DFT results

Compound, Case, Functional, Remark, Shortest Mo–Mo bond length [Å], Maximum Mo–Mo bond length [Å], Distance from surface Mo to the bonded Ga atom of the adsorbate [Å], Distance from surface Mo to the bonded Cl atom of the adsorbate [Å]
bare Mo(110) slab, "surface Mo atom (bonded to 10 Mo, and to Ga and Cl of the adsorbate; 0.1 Å above the adsorbate-free surface's top heavy atom) beside reacted GaCl3 (split into Ga (on Mo) and 3 × Cl (on Mo)), adsorbate coverage of 0.89 per nm²", r2SCAN+rVV10, other products may be lower, 2.65, 3.26, 2.59, 2.62